DFT results

The reaction AlH* + F* + SiH4(g) → AlH2* + SiH3F(g) at a top Al atom (originally bonded to 3 F and 3 O) on (0001) surface of fluorinated α-Al2O3, 10.2 F atoms/nm² (1.37 nm² supercell with the surface rebuilt) was studied in HSE06-D3(BJ)//r²SCAN+rVV10 (remark: not checked against measurements; a state may be metastable; the starting site has a lower form; the surface has many rebuilt forms, and lower ones may exist), where its reaction energy ΔE for taking up the ligand equals 1.54 eV.
Within r²SCAN, an O atom (bonded to 2 Ga and 2 Zn; to 2 Ga and 1 Zn without the defect; 2.89 Å from the defect) at an O vacancy (charge 0; the missing O was bonded to 1 In and 2 Ga; nearest metals Ga at 1.2 Å, In at 1.9 Å, Ga at 2.1 Å, Ga at 3.3 Å and Zn at 3.4 Å) in amorphous indium gallium zinc oxide with an atomic ratio of In:Ga:Zn = 2:1:2 (remark: such values missed their lab check; a learned potential made the glass; it may ionize in a larger cell) is found to have a ¹⁷O quadrupole coupling C_Q (eQV_zz/h) of -3.21 MHz and a quadrupolar asymmetry parameter η_Q of 0.52.
The reaction N-H* + Ta(NMe2)5 → N-Ta(NMe2)4* + HNMe2 (Ta(NMe2)5 = pentakis(dimethylamido)tantalum) on a-Si3N4 surface bearing 4.3 NH2 groups and 4.3 NH groups per nm² (1.16 nm² supercell, gas pressure 10 Pa) was studied in transition-state theory on optB88-vdW//r²SCAN+rVV10 (remark: r2SCAN+rVV10 missed its lab check on sticking probabilities; its edge-sharing tetrahedra may be unusually reactive; one patch of a glass that a learned potential made; the slab has a lower form), where its Arrhenius parameter E_a for the rate constant from the adsorbed state at 250 °C equals 0.57 eV, its log10[k(250 °C)/s⁻¹] for the adsorbed precursor state reacting equals 6.2, its log10 of the reverse rate constant in s⁻¹ at 250 °C equals 7.7 and its lg of the reactive collision probability at the surface at 250 °C equals -1.7.
the reaction RuI(CO)3(g) → RuI(CO)2(g) + CO(g) was studied in PBE0-D3(BJ)//ωB97X-D3(BJ) (remark: not checked against measurements), where its bond dissociation energy (BDE) at 0 K equals 1.43 eV.
The reaction NH3(g) → NH2* + H* (dissociative adsorption) at the two atoms of one dimer (bare Ge and bare Ge) on Ge(001)-(2×1) with all other surface sites capped by H (lateral cell area of 2.56 nm²) was studied in rev-vdW-DF2//r²SCAN+rVV10 (remark: not checked against measurements), where its adsorption energy of the reactant before it reacts (negative values mean binding) equals -0.97 eV and its product energy referenced to the separated reactants equals -0.76 eV.
Within HSE06, the complex formed by an arsenic atom occupying a silicon lattice site and an oxygen interstitial in alpha-quartz silica (lowest-energy configuration for each charge state) (remark: not checked against measurements) is found to have an acceptor ionization energy (-/0) of 2.76 eV, a linear pressure coefficient of ε(0/-1) − E_VBM of 105 meV/GPa and a pressure coefficient of the energy separation from the (0/-1) level up to the CBM of 0 meV/GPa.
Within PBEsol on r²SCAN geometries, Zn migration by the vacancy mechanism in TaSi2 in P6222 (on Si's site, paired with a vacancy of Si) (remark: not checked against measurements) is found to have a solute–vacancy binding energy (positive = attractive) of -0.06 eV.
Within PBEsol + non-self-consistent spin-orbit coupling on rescaled r²SCAN geometries, a freestanding nanowire (growth direction [100], diameter 1.58 nm) of AlPt in P2_13, cubic (wire stoichiometry Al33Pt33, 66 atoms in the 1D unit cell) is found to have an electronic density of states at the Fermi energy, N(E_F) of 0.297 states/(eV atom).
the reactant complex of the gas-phase oxidative addition Mo(CH2CHCH2)Cp(CO) + SiH4 → MoH(CH2CHCH2)(SiH3)Cp(CO) (in the singlet electronic state) was studied in ωB97X-D3(BJ), where its Si-H bond length (bond that breaks during the reaction) equals 1.48 Å, its Mayer bond order (MBO) of the Si–H bond cleaved during the reaction equals 0.95, its separation of the molybdenum and silicon atoms between which the reaction forms a bond equals 4.74 Å, its Mayer bond order of the Mo–Si bond formed in the reaction equals 0.00, its separation of the molybdenum and hydrogen atoms between which the reaction forms a bond equals 4.13 Å and its Mayer bond order of the Mo–H bond formed in the reaction equals 0.00.
Within r²SCAN, interstitial H at the metastable form of the coincidence interface of Si-terminated NiSi2(111) with O-terminated α-quartz SiO2(0001) (Γ = 1/0.88 atoms/nm², 7:4 interface supercell, twisted by 19.1°, SiO2 lattice strained 2.4% and 2.4%) (remark: not checked against measurements; an idealized interface, with no sites tried inside the SiO2; the partner has distorted; the clean interface may be only metastable) is found to have a lowest segregation energy relative to an interstitial site in bulk NiSi2 (negative = favored) of -2.04 eV.
Within optB88-vdW//r²SCAN+rVV10, the reaction [C6H6N]* + HfCl4 → Cl* + [C6H6N]HfCl3 at a full inhibitor layer of aniline (bound by aniline → C6H6N* + H*; 4.5 per nm²) on clean C54-TiSi2(001) (slab cell with a surface area of 1.57 nm²) (remark: not checked against measurements; the slab has a lower form) is found to have an overall reaction energy, separated reactants to separated products of 0.94 eV.
gaseous SeH(iPr) (name: hydrido(isopropyl)selenium) was studied in binary-encounter-Bethe (BEB) theory on Hartree-Fock orbitals with an ωB97M-V threshold (remark: not checked against measurements), where its total ionisation cross section σ_ion for 10 eV electrons equals 0.357 Å², its total ionisation cross section σ_ion for 12 eV electrons equals 0.969 Å², its total ionisation cross section σ_ion for 15 eV electrons equals 2.29 Å², its total ionisation cross section σ_ion for 20 eV electrons equals 5.14 Å², its total ionisation cross section σ_ion for 30 eV electrons equals 9.12 Å² and its total ionisation cross section σ_ion for 50 eV electrons equals 12.2 Å².
Within TASK, Al3Ir in P63/mmc (remark: not checked against measurements; the lattice has imaginary phonons at 295 K in one or more functionals) is found to have a ρλ along the a axis at constant λ of 38.9 ×10⁻¹⁶ Ω m², a resistivity–mean free path product for transport along c, constant-λ approximation of 26.9 ×10⁻¹⁶ Ω m² and a (ρ₀λ)_avg, average over transport directions, constant mean free path of 33.9 ×10⁻¹⁶ Ω m².
Within LAK on r²SCAN geometries, an O atom (bonded to 3 In at 2.09 to 2.16 Å) in reduced-density amorphous InGaZnO4 (ρ = 5.24 g cm⁻³) (no defects, quench #8) (remark: such values missed their lab check; a learned potential made the glass) is found to have a ¹⁷O quadrupole coupling C_Q (eQV_zz/h) of 4.19 MHz.
lithium tantalate in R3c, rhombohedral (LiNbO3-type crystal, [2-1-10] tensile test, cell otherwise free to relax) was studied in r²SCAN (remark: not checked against measurements), where its engineering strain corresponding to the ideal tensile strength equals 8.1 %.
Within ωB97M-V without VV10//ωB97X-D3(BJ), gaseous AlMe2(OtBu) (name: (tert-butoxo)dimethylaluminium) is found to have a μ_tot of 0.88 D.
the gas-phase dissociative electron attachment e⁻ + ScCl2(OEt) → ScCl(OEt) + Cl⁻ was studied in CCSD(T)//ωB97X-D3(BJ) (remark: not checked against measurements), where its thermodynamic energy threshold E_thr at 0 K equals 1.79 eV.
The reaction C (adatom) + Si (top layer) → C (top layer) + Si (adatom) (an adatom's exchange into the top layer) on clean Si(001)-2x1 (lateral cell area of 2.36 nm²) was studied in transition-state theory on r²SCAN+rVV10 (remark: not checked against measurements), where its log10 k (k in s⁻¹) at 400 °C equals 5.5, its log10 k (k in s⁻¹) at 600 °C equals 7.3, its log10 k (k in s⁻¹) at 800 °C equals 8.3 and its log10 k (k in s⁻¹) at 1000 °C equals 9.1.
Within ωB97X-D3(BJ), gaseous GaI2⁻ (singlet, anion of: gallium diiodide) is found to have a Ga Hirshfeld charge of -0.05 e and a partial charge per I atom (Hirshfeld) of -0.47 e.
a regular Al-O bond near the interface of Al2O3 on cation-terminated In0.5Ga0.5As(001) (1.3 Å into the amorphous Al2O3 from interface 1, the upper cation-terminated (001) face of In0.5Ga0.5As against Al2O3, total charge 0, reaction: among the atoms of Al-O + H2, a step that breaks Ga-O, O-Al, O-Al and H-H and forms Ga-H, In-O and O-H) was studied in HISS (remark: one path at one site in one model; a more direct path may be much lower; the start differs between HSE06 and r2SCAN; not checked against measurements), where its forward barrier height equals 2.22 eV.
Ag on Hf's site in HfO2 in Pca21 was studied in HSE06 (remark: less sure for a partly filled d or f shell; the carriers may be the host's own; a charge may not be stable; the host's gap may be too narrow), where its donor level (0/+) above E_v equals 0.56 eV and its donor ionization energy (0/+) equals 5.51 eV.
Within ωB97M-V//ωB97X-D3(BJ), the gas-phase dissociation SiH2(NMe2)⁻ → SiH2 + NMe2⁻ (remark: not checked against measurements) is found to have a dissociation energy (T = 0 K) of 3.56 eV.
C2H4 adsorbed on Si(100)-(2×1) with one OH and one H per dimer, all OH on the same side of the row (coverage 0.85 per nm², reacted: 2 of its C on 1 Si, inserted into a surface bond, and in the surface 1 Si-Si bond opened) was studied in HSE06-D3//r²SCAN+rVV10 (remark: not checked against measurements; other products may be lower), where its reaction energy for chemisorption from the gas, with reaction at the surface (negative = exothermic) equals -1.42 eV.
Within HSE06 on r²SCAN geometries, 4H-SiC (P63mc) at a substitutional Te doping level of 7.6×10²⁰/cm³ (1.56% of Si lattice sites) (neutral dopant in a periodic supercell, hexagonal site with 4 C neighbors, undoped r2SCAN lattice parameters, 3m site symmetry, without SOC) (remark: not checked against measurements) is found to have a calculated undoped host band gap of 3.136 eV.
Within transition-state theory on r²SCAN+rVV10, Mo(CO)6 adsorbed on a full inhibitor layer of 1-octanethiol (bound by OctSH → C8H17S* + ½ H2; 5.9 per nm²) on pristine Mo(110) (1.54 nm² supercell, gas pressure 10 Pa) (remark: not checked against measurements; with estimated vibrations) is found to have a base-10 logarithm of the equilibrium fractional coverage of the intact adsorbate at 250 °C, without reactions of -9.7.
Within r²SCAN, an O atom (bonded to 4 Zn; 2.86 Å from the defect) at an O vacancy holding one H (charge +1; as H on metal; the missing O was bonded to 4 Zn; nearest metals Zn at 1.7 Å, Zn at 2.1 Å, Zn at 2.7 Å, Zn at 2.7 Å and Ga at 3.2 Å) in gallium zinc oxide (amorphous, 1 Ga per 5 Zn) (remark: not checked against measurements; a learned potential made the glass; without the cell's charged background, about 0.2 eV higher per unit of positive charge; with the core hole its sign may differ) is found to have an initial-state O 1s core-level binding energy shift relative to the O average in the defect-free film of 0.86 eV and an initial-state oxygen 1s core-electron binding energy minus that of the same atom without the defect of 0.24 eV.
Within binary-encounter-Bethe (BEB) theory on Hartree-Fock orbitals with an ωB97M-V threshold, gaseous Nb(NtBu)(NEt2) (name: (tert-butylimido)(diethylamido)niobium) (remark: not checked against measurements; Hartree-Fock's electronic state may differ from DFT's; a ground state's spin is unsure) is found to have a maximum total ionisation cross section by electron impact of 30.9 Å² and an incident electron energy at maximum ionization cross section of 74 eV.
the third transition state in the aqueous cleavage of the Ga-Sb bond of GaCl2(H2O)-SbH2 (a cluster model of GaSb) by HBr (3 further explicit waters, etchant at 1 mol/L, its parts already together, a path on which the metal first binds the new group; at this point: Ga-Sb breaks) was studied in ωB97M-V/SMD//B3LYP-D4, where its Ga(central)–Sb(leaving) Wiberg index equals 0.49, its net atomic charge of the gallium centre from intrinsic atomic orbitals equals 0.70 e and its charge of the departing Sb atom in the intrinsic atomic orbital basis equals 0.55 e.
Within r²SCAN+rVV10, the reaction Si-O + H2 → Si-H + H-O of one molecule with one Si-O bond in Si27C18O45H54 model of organosilicate glass (SiCOH) with a methyl-to-silicon ratio of 2:3 (reactant complex at a single typical site: bond length 1.64 Å, Si under attack with 3 O and 1 C neighbors, departing O with 2 Si neighbors and a bond angle of 138°) (remark: the glass is a bond-switching model) is found to have a Bader charge on the attacked Si atom of 3.15 e, a Bader charge of the leaving oxygen of -1.65 e, a q_Bader(attacking H of the molecule) of 0.02 e and an AIM charge on the hydrogen atom being transferred of -0.02 e.
Within a collision-limit estimate on r²SCAN-D4//PBE0-D3(BJ) with Lindemann falloff, the gas-phase reaction CH3C(CH2)OH → CH2C(CH2)OH + H (remark: not checked against measurements) is found to have an upper bound on the rate constant as log10(k/s⁻¹), 300 °C, 100 Pa N2 of -15.4.
Within HSE06 on r²SCAN geometries, an O atom (neighbours Zn at 2.06 Å (which has 5 O), In at 2.11 Å (4 O), In at 2.14 Å (5 O), Ga at 2.20 Å (5 O); 2.65 Å from the defect) at an O vacancy (charge +1; the missing O was bonded to 1 In, 1 Ga and 2 Zn; nearest metals Zn at 1.8 Å, In at 2.0 Å, Zn at 2.3 Å, Ga at 2.5 Å and Zn at 3.2 Å) in amorphous indium gallium zinc oxide with an atomic ratio of In:Ga:Zn = 1:1:2 (remark: not checked against measurements; a learned potential made the glass; it may ionize in a larger cell; this form is never the stable one in HSE06) is found to have a Fermi contact coupling A_iso of ¹⁷O of -88.0 MHz, a smallest-magnitude principal value of the ¹⁷O hyperfine tensor of -74.0 MHz, a ¹⁷O hyperfine coupling A_yy (intermediate-magnitude principal value) of -74.0 MHz and a ¹⁷O HFC tensor principal value of greatest magnitude of -117 MHz.
Within PBEsol, random vacancies on the C sublattice of titanium carbide in Fm-3m, cubic (6% of C sites, equivalent to 2.9 per 100 total lattice sites) is found to have a smallest nearest-neighbour separation between carbon atoms of 2.99 Å, a closest C···Ti contact of 2.02 Å and a smallest nearest-neighbour separation between titanium atoms of 2.92 Å.